{"formula": "α-alumina", "sg": "R-3c", "case": "Ga_Al–Cu_i pair, charge +2, spin 1/2, about C1 symmetry, nucleus: O with 4 Al at 1.89 to 2.10 Å and 1 Cu at 2.00 Å, 2.0 Å from the atom with the most spin", "xc": "HSE", "smallest-magnitude principal value of the ¹⁷O hyperfine tensor [MHz]": -8.50, "¹⁷O A-tensor eigenvalue of intermediate magnitude [MHz]": -8.58, "¹⁷O principal hyperfine coupling constant (largest in magnitude) [MHz]": -34.1, "A_iso^core(¹⁷O) [MHz]": 6.15}